Cl$_{2}$I$_{2}$MgRb$_{2}$ (I4/mmm, no. 139) | SevenNet-l3i5+D3(BJ) (machine-learned potential) | ΔH$_{f}$ -1.87 eV per atom
Bi$_{3}$InSb$_{2}$Te$_{9}$, neutral vacancy on the tellurium sublattice ($\mathrm{V_{Te}}$) (site 2 of 9) in a sheet, 30-atom supercell, referenced to the pure elements | r²SCAN | formation energy E$_{f}$ 1.60 eV
Ni$_{2}$Pt$_{2}$Al$_{5}$Si$_{3}$ (nickel platinum aluminum silicide) (Fmm2, no. 42) | MACE-MPA-0 (machine-learned potential) | transverse elastic wave velocity in the polycrystal 2.715 km s⁻¹ | elastic Debye temperature θ$_{D}$ 363.4 K
HfRuNiSi$_{2}$ (hafnium ruthenium nickel silicide) (I-4m2, no. 119), neutral hafnium antisite on the ruthenium site ($\mathrm{Hf_{Ru}}$), 25-atom supercell, referenced to the pure elements | DFT-LDA (remark: doubtful: it includes the strain energy of another functional's geometry) | formation energy E$_{f}$ 1.51 eV
In2PAs (Cc) | HSE | calculated largest E$_{g}$ near the Fermi energy 0.825 eV | calculated highest occupied to lowest unoccupied eigenvalue gap 0.825 eV
paratellurite (O$_{2}$Te), (101) facet, 12.2 Å thick film | HSE | electron affinity χ 3.16 eV
AsClSe (P6$_{3}$mc, no. 186), 2D sheet, 1L | mTASK (remark: doubtful) | ionization potential 7.04 eV
KZnP (potassium zinc phosphide) (P-6m2, no. 187), mercury replacing zinc ($\mathrm{Hg_{Zn}}$), Hg doping level: 4.17% | HSE | calculated largest E$_{g}$ near the Fermi energy 1.450 eV | calculated highest occupied to lowest unoccupied eigenvalue gap 1.450 eV
MoS$_{3}$Se$_{7}$Ta$_{4}$ (Cm, no. 8), nitrogen replacing sulfur ($\mathrm{N_{S}}$) (site 1 of 3), 1 out of 9 | MS1 (remark: doubtful: it includes the strain energy of another functional's geometry) | substitution energy 1.40 eV
ZnBi$_{2}$MnO$_{6}$ (zinc bismuth manganese oxide) (R3, no. 146), neutral zinc antisite on the bismuth site ($\mathrm{Zn_{Bi}}$) (site 1 of 2), 30 atoms/cell | GGA-PBEsol | net spin magnetization integrated over the cell 8 μB | highest spin magnetic moment among all atomic sites 2.393 μB
Ba-Mg-Ga compound Ba$_{5}$Mg$_{4}$Ga (P4/mmm, no. 123) | SG4 (remark: doubtful) | near-Fermi-level density of states (DOS, window half-width ≈ 0.2 eV) 0.810 states/eV per atom
Ni-Au-Ag compound Ni$_{4}$Au$_{2}$Ag$_{3}$ (C2/m, no. 12) | r²SCAN | net spin moment 0.19 μB per atom
Cu3Au-type MnPt$_{3}$, titanium replacing manganese ($\mathrm{Ti_{Mn}}$), 1 out of 8 | GGA-PBEsol | lattice parameter along the a axis 3.875 Å | mean dopant–neighbour distance over the 12 closest atoms 2.732 Å | ΔV/V (per-atom volumes) 0.236 %
In$_{2}$SSe$_{2}$ (I4$_{1}$md, no. 109), titanium replacing indium ($\mathrm{Ti_{In}}$), 1 out of 12 | HSE (remark: doubtful) | calculated largest E$_{g}$ near the Fermi energy 1.794 eV
Ta-W compound TaW$_{3}$, (010)-oriented film, thickness ≈ 9 Å, indexed as {110} in the underlying cubic cell, Mo substituted for the outermost Ta | GGA-PBEsol | work function Φ 4.81 eV
Hf-Pd-Bi compound Hf$_{2}$Pd$_{9}$Bi (P4/mmm, no. 123), neutral bismuth antisite on the palladium site ($\mathrm{Bi_{Pd}}$) (site 1 of 4), 24-atom supercell, referenced to the pure elements | GGA-PBEsol (remark: doubtful: the cell, or its vacuum, may be too small for this result) | formation energy E$_{f}$ 2.54 eV
Hf$_{2}$Pt$_{2}$InSb (hafnium platinum indium antimonide) (Fdd2, no. 43), neutral interstitial lithium atom ($\mathrm{Li_{i}}$), 24 atoms/cell | DFT-LDA | calculated largest E$_{g}$ near the Fermi energy 0.924 eV | calculated highest occupied to lowest unoccupied eigenvalue gap 0.000 eV
HfSnS$_{4}$ (hafnium tin sulfide) (P2$_{1}$/m, no. 11), 2D sheet, 1L | rev-vdW-DF2 | calculated bandgap energy 1.28 eV
Ta-Cr-Fe compound Ta$_{2}$CrFe$_{3}$ (R-3m, no. 166), neutral tantalum antisite on the chromium site ($\mathrm{Ta_{Cr}}$), 24 atoms/cell | GGA-PBEsol | near-Fermi-level density of states (DOS, window half-width ≈ 0.4 eV) 1.247 states/eV per atom | spin polarization around the Fermi energy -9.22 % | net spin magnetization integrated over the cell 4.709 μB | highest spin magnetic moment among all atomic sites 0.500 μB
ferberite (FeO$_{4}$W) (P2/c, no. 13), (001) facet, 7.4 Å thick film | BEEF-vdW | ionization potential 5.95 eV
hexagonal ErH₃O₃(0001) surface (P6₃/m), slab thickness = 3.5 Å | GGA-PBEsol (remark: not the ground state; doubtful) | ionization potential 4.27 eV
Al$_{6}$As$_{5}$P (Cm, no. 8) | GGA-PBEsol | K$_{0}$ 75 GPa
V4ZnC2S (P-6m2) | r2SCAN+D3(BJ)-ATM | volume per atom 11.4 Å³ per atom
Ti2CN (P3m1), Hf substituting for Ti (site 6 of 6), 1 in 24 | HSE | near-Fermi-level density of states (DOS, window half-width ≈ 0.4 eV) 0.241 states/eV per atom